Within r2SCAN+U, monoclinic NiCuBaF7 (C2, no. 5) is found to have a nearest neighbours (Cu–F) of 1.84 Å, a nearest neighbours (Ni–F) of 1.92 Å and a nearest neighbours (Ba–F) of 2.62 Å.